Computed values

- clinopyroxene CaZnGe2O6 [C2/c]: QSGW calculated band gap 6.77 eV